First-principles data

isolated neutral Ti–Pt diatomic system, most stable electronic state found, E = 0 for the dissociated atoms | scalar-relativistic Hartree-Fock (remark: not checked against measurements) | pair potential V(r) at r = 0.7 Å: 702.3 eV | pair potential V(r) at r = 0.8 Å: 404.3 eV | pair potential V(r) at r = 0.9 Å: 240.2 eV
isolated neutral Pd–Ta diatomic system, most stable electronic state found, E = 0 for the dissociated atoms | scalar-relativistic ωB97M-V (remark: not checked against measurements) | pair potential V(r) at r = 0.9 Å: 385.1 eV | pair potential V(r) at r = 1 Å: 231.5 eV
isolated neutral B–Kr diatomic system, most stable electronic state found, E = 0 for the dissociated atoms | scalar-relativistic LDA (remark: not checked against measurements) | pair potential V(r) at r = 2.6 Å: -0.151 eV | pair potential V(r) at r = 2.8 Å: -0.159 eV | pair potential V(r) at r = 3 Å: -0.142 eV
isolated neutral Zr–Ta diatomic system, most stable electronic state found, E = 0 for the dissociated atoms | scalar-relativistic PBE0 (remark: not checked against measurements) | pair potential V(r) at r = 0.35 Å: 9822.6 eV | pair potential V(r) at r = 0.4 Å: 6737.2 eV | pair potential V(r) at r = 0.45 Å: 4734.3 eV | pair potential V(r) at r = 0.5 Å: 3346.3 eV | pair potential V(r) at r = 0.6 Å: 1749.6 eV | pair potential V(r) at r = 0.7 Å: 992.0 eV
isolated neutral Be–Co diatomic system, most stable electronic state found, E = 0 for the dissociated atoms | scalar-relativistic LDA (remark: not checked against measurements) | pair potential V(r) at r = 0.8 Å: 39.36 eV | pair potential V(r) at r = 0.9 Å: 22.01 eV | pair potential V(r) at r = 1 Å: 12.58 eV | pair potential V(r) at r = 1.1 Å: 6.986 eV | pair potential V(r) at r = 1.2 Å: 3.187 eV | pair potential V(r) at r = 1.3 Å: 0.808 eV
isolated neutral Be–Pt diatomic system, most stable electronic state found, E = 0 for the dissociated atoms | scalar-relativistic ωB97M-V (remark: not checked against measurements; lacks spin-orbit coupling, which matters here) | pair potential V(r) at r = 1.3 Å: 5.422 eV | pair potential V(r) at r = 1.4 Å: 1.707 eV | pair potential V(r) at r = 1.5 Å: -0.598 eV | pair potential V(r) at r = 1.6 Å: -1.970 eV
isolated system of two neutral lithium atoms, most stable electronic state found, E = 0 for the dissociated atoms | scalar-relativistic Hartree-Fock (remark: not checked against measurements) | pair potential V(r) at r = 1.2 Å: 4.188 eV | pair potential V(r) at r = 1.3 Å: 3.439 eV | pair potential V(r) at r = 1.4 Å: 2.849 eV | pair potential V(r) at r = 1.5 Å: 2.364 eV | pair potential V(r) at r = 1.6 Å: 1.957 eV | pair potential V(r) at r = 1.8 Å: 1.209 eV
an isolated pair of neutral Ru and Ag atoms, lowest electronic state found, relative to the separate atoms | scalar-relativistic ωB97M-V (remark: not checked against measurements) | pair potential V(r) at r = 2.4 Å: -1.415 eV
isolated neutral Zr–Os diatomic system, most stable electronic state found, E = 0 for the dissociated atoms | scalar-relativistic MP2 (remark: not checked against measurements; lacks spin-orbit coupling, which matters here; less sure, as one determinant describes the pair poorly; far from CCSD(T), as second order isn't enough) | pair potential V(r) at r = 1.5 Å: 9.076 eV
isolated neutral Ar–Ag diatomic system, most stable electronic state found, E = 0 for the dissociated atoms | scalar-relativistic ωB97M-V (remark: not checked against measurements) | pair potential V(r) at r = 1.2 Å: 53.75 eV | pair potential V(r) at r = 1.3 Å: 36.19 eV | pair potential V(r) at r = 1.4 Å: 24.37 eV | pair potential V(r) at r = 1.5 Å: 16.38 eV | pair potential V(r) at r = 1.6 Å: 10.99 eV | pair potential V(r) at r = 1.8 Å: 4.982 eV
isolated neutral Mn–Ru diatomic system, most stable electronic state found, E = 0 for the dissociated atoms | scalar-relativistic CCSD(T) (remark: not checked against measurements) | pair potential V(r) at r = 0.3 Å: 7243.4 eV | pair potential V(r) at r = 0.35 Å: 4848.8 eV | pair potential V(r) at r = 0.4 Å: 3381.1 eV | pair potential V(r) at r = 0.45 Å: 2418.5 eV | pair potential V(r) at r = 0.5 Å: 1773.1 eV | pair potential V(r) at r = 0.7 Å: 533.8 eV
isolated neutral Na–Se diatomic system, most stable electronic state found, E = 0 for the dissociated atoms | scalar-relativistic CCSD(T) (remark: not checked against measurements) | pair potential V(r) at r = 0.5 Å: 763.5 eV | pair potential V(r) at r = 0.6 Å: 449.0 eV | pair potential V(r) at r = 0.7 Å: 264.9 eV | pair potential V(r) at r = 0.8 Å: 156.6 eV | pair potential V(r) at r = 0.9 Å: 95.35 eV | pair potential V(r) at r = 1 Å: 60.29 eV
an isolated pair of neutral Pd and Lu atoms, lowest electronic state found, relative to the separate atoms | scalar-relativistic LDA (remark: not checked against measurements) | pair potential V(r) at r = 0.35 Å: 10799.3 eV | pair potential V(r) at r = 0.4 Å: 7370.0 eV | pair potential V(r) at r = 0.45 Å: 5120.9 eV | pair potential V(r) at r = 0.5 Å: 3587.0 eV | pair potential V(r) at r = 0.6 Å: 1895.2 eV | pair potential V(r) at r = 0.7 Å: 1071.3 eV
isolated neutral Ru–Xe diatomic system, most stable electronic state found, E = 0 for the dissociated atoms | scalar-relativistic MP2 (remark: not checked against measurements) | pair potential V(r) at r = 0.9 Å: 421.4 eV | pair potential V(r) at r = 1 Å: 274.1 eV | pair potential V(r) at r = 1.1 Å: 178.2 eV | pair potential V(r) at r = 1.2 Å: 116.5 eV | pair potential V(r) at r = 1.3 Å: 76.60 eV | pair potential V(r) at r = 1.4 Å: 49.85 eV
isolated neutral Ca–Cr diatomic system, most stable electronic state found, E = 0 for the dissociated atoms | scalar-relativistic MP2 (remark: not checked against measurements) | pair potential V(r) at r = 0.6 Å: 537.3 eV | pair potential V(r) at r = 0.7 Å: 294.9 eV | pair potential V(r) at r = 0.8 Å: 170.4 eV | pair potential V(r) at r = 0.9 Å: 107.8 eV | pair potential V(r) at r = 1 Å: 69.79 eV | pair potential V(r) at r = 1.1 Å: 44.36 eV
isolated neutral Li–Sc diatomic system, most stable electronic state found, E = 0 for the dissociated atoms | scalar-relativistic CCSD(T) (remark: not checked against measurements) | pair potential V(r) at r = 1.3 Å: 6.603 eV | pair potential V(r) at r = 1.4 Å: 4.702 eV | pair potential V(r) at r = 1.5 Å: 3.456 eV | pair potential V(r) at r = 1.6 Å: 2.598 eV | pair potential V(r) at r = 1.8 Å: 1.485 eV | pair potential V(r) at r = 2 Å: 0.789 eV
isolated neutral Na–Rh diatomic system, most stable electronic state found, E = 0 for the dissociated atoms | scalar-relativistic MP2 (remark: not checked against measurements) | pair potential V(r) at r = 2.2 Å: -0.521 eV | pair potential V(r) at r = 2.4 Å: -0.963 eV
isolated neutral Al–Fe diatomic system, most stable electronic state found, E = 0 for the dissociated atoms | scalar-relativistic Hartree-Fock (remark: not checked against measurements) | pair potential V(r) at r = 0.45 Å: 932.3 eV | pair potential V(r) at r = 0.5 Å: 690.4 eV | pair potential V(r) at r = 0.6 Å: 405.7 eV | pair potential V(r) at r = 0.7 Å: 253.4 eV | pair potential V(r) at r = 0.8 Å: 158.7 eV | pair potential V(r) at r = 0.9 Å: 98.56 eV
isolated neutral Cl–V diatomic system, most stable electronic state found, E = 0 for the dissociated atoms | scalar-relativistic CCSD(T) (remark: not checked against measurements; less sure, as one determinant describes the pair poorly) | pair potential V(r) at r = 0.5 Å: 832.7 eV | pair potential V(r) at r = 1.5 Å: 5.453 eV | pair potential V(r) at r = 1.6 Å: 1.976 eV | pair potential V(r) at r = 1.8 Å: -2.011 eV | pair potential V(r) at r = 2 Å: -3.643 eV
an isolated pair of neutral Li and Si atoms, lowest electronic state found, relative to the separate atoms | scalar-relativistic ωB97M-V (remark: not checked against measurements) | pair potential V(r) at r = 0.6 Å: 90.56 eV | pair potential V(r) at r = 0.7 Å: 54.79 eV | pair potential V(r) at r = 0.8 Å: 34.73 eV | pair potential V(r) at r = 0.9 Å: 23.10 eV | pair potential V(r) at r = 1 Å: 16.00 eV | pair potential V(r) at r = 1.1 Å: 11.40 eV
isolated neutral Sr–Pb diatomic system, most stable electronic state found, E = 0 for the dissociated atoms | scalar-relativistic Hartree-Fock (remark: not checked against measurements; lacks spin-orbit coupling, which matters here) | pair potential V(r) at r = 1.1 Å: 191.7 eV | pair potential V(r) at r = 1.2 Å: 130.3 eV | pair potential V(r) at r = 1.3 Å: 90.41 eV | pair potential V(r) at r = 1.4 Å: 63.66 eV | pair potential V(r) at r = 1.5 Å: 45.31 eV | pair potential V(r) at r = 1.6 Å: 32.54 eV
isolated neutral P–Rh diatomic system, most stable electronic state found, E = 0 for the dissociated atoms | scalar-relativistic LDA (remark: not checked against measurements) | pair potential V(r) at r = 1.1 Å: 55.82 eV | pair potential V(r) at r = 1.2 Å: 32.03 eV | pair potential V(r) at r = 1.3 Å: 17.08 eV | pair potential V(r) at r = 1.4 Å: 7.743 eV | pair potential V(r) at r = 1.5 Å: 1.938 eV | pair potential V(r) at r = 1.6 Å: -1.605 eV
isolated neutral Ge–Sn diatomic system, most stable electronic state found, E = 0 for the dissociated atoms | scalar-relativistic r2SCAN (remark: not checked against measurements) | pair potential V(r) at r = 0.7 Å: 764.4 eV | pair potential V(r) at r = 0.8 Å: 469.1 eV | pair potential V(r) at r = 0.9 Å: 285.9 eV | pair potential V(r) at r = 1 Å: 174.3 eV | pair potential V(r) at r = 1.1 Å: 107.8 eV | pair potential V(r) at r = 1.2 Å: 67.76 eV
an isolated pair of neutral Rh and Au atoms, lowest electronic state found, relative to the separate atoms | scalar-relativistic ωB97M-V (remark: not checked against measurements) | pair potential V(r) at r = 0.9 Å: 436.6 eV | pair potential V(r) at r = 1 Å: 268.4 eV | pair potential V(r) at r = 1.1 Å: 169.0 eV | pair potential V(r) at r = 1.2 Å: 108.5 eV | pair potential V(r) at r = 1.3 Å: 69.84 eV | pair potential V(r) at r = 1.4 Å: 44.78 eV
isolated neutral Na–Ge diatomic system, most stable electronic state found, E = 0 for the dissociated atoms | scalar-relativistic CCSD(T) (remark: not checked against measurements) | pair potential V(r) at r = 1 Å: 56.56 eV | pair potential V(r) at r = 1.1 Å: 36.49 eV | pair potential V(r) at r = 1.2 Å: 24.43 eV | pair potential V(r) at r = 1.3 Å: 16.86 eV | pair potential V(r) at r = 1.4 Å: 11.86 eV | pair potential V(r) at r = 1.5 Å: 8.365 eV
isolated neutral B–Re diatomic system, most stable electronic state found, E = 0 for the dissociated atoms | scalar-relativistic r2SCAN (remark: not checked against measurements; lacks spin-orbit coupling, which matters here) | pair potential V(r) at r = 1.3 Å: 5.085 eV | pair potential V(r) at r = 1.4 Å: 0.991 eV | pair potential V(r) at r = 1.5 Å: -1.493 eV | pair potential V(r) at r = 1.6 Å: -2.905 eV
an isolated pair of neutral He and Hf atoms, lowest electronic state found, relative to the separate atoms | scalar-relativistic MP2 (remark: not checked against measurements) | pair potential V(r) at r = 0.1 Å: 8956.8 eV | pair potential V(r) at r = 0.125 Å: 6135.0 eV | pair potential V(r) at r = 0.15 Å: 4399.5 eV | pair potential V(r) at r = 0.2 Å: 2446.1 eV | pair potential V(r) at r = 0.25 Å: 1477.3 eV | pair potential V(r) at r = 0.3 Å: 958.0 eV
an isolated pair of neutral Si and Mn atoms, lowest electronic state found, relative to the separate atoms | scalar-relativistic PBE0 (remark: not checked against measurements) | pair potential V(r) at r = 1.6 Å: 3.198 eV | pair potential V(r) at r = 1.8 Å: 0.054 eV | pair potential V(r) at r = 2 Å: -1.394 eV
isolated neutral Xe–Ta diatomic system, most stable electronic state found, E = 0 for the dissociated atoms | scalar-relativistic CCSD(T) (remark: not checked against measurements; lacks spin-orbit coupling, which matters here) | pair potential V(r) at r = 1.2 Å: 141.1 eV | pair potential V(r) at r = 1.3 Å: 96.93 eV | pair potential V(r) at r = 1.4 Å: 66.93 eV | pair potential V(r) at r = 1.5 Å: 46.12 eV | pair potential V(r) at r = 1.6 Å: 31.83 eV | pair potential V(r) at r = 1.8 Å: 15.29 eV
isolated neutral Mo–Bi diatomic system, most stable electronic state found, E = 0 for the dissociated atoms | scalar-relativistic ωB97M-V (remark: not checked against measurements) | pair potential V(r) at r = 0.9 Å: 474.9 eV | pair potential V(r) at r = 1 Å: 303.3 eV | pair potential V(r) at r = 1.1 Å: 199.5 eV
isolated neutral K–Ru diatomic system, most stable electronic state found, E = 0 for the dissociated atoms | scalar-relativistic PBE0 (remark: not checked against measurements) | pair potential V(r) at r = 0.6 Å: 855.8 eV | pair potential V(r) at r = 0.7 Å: 514.8 eV | pair potential V(r) at r = 0.8 Å: 304.9 eV | pair potential V(r) at r = 0.9 Å: 182.9 eV | pair potential V(r) at r = 1 Å: 113.4 eV | pair potential V(r) at r = 1.1 Å: 72.44 eV
isolated neutral Cl–As diatomic system, most stable electronic state found, E = 0 for the dissociated atoms | scalar-relativistic LDA (remark: not checked against measurements) | pair potential V(r) at r = 0.2 Å: 10461.1 eV | pair potential V(r) at r = 0.25 Å: 6427.4 eV | pair potential V(r) at r = 0.3 Å: 4152.7 eV | pair potential V(r) at r = 0.35 Å: 2823.6 eV | pair potential V(r) at r = 0.4 Å: 2011.5 eV | pair potential V(r) at r = 0.45 Å: 1482.7 eV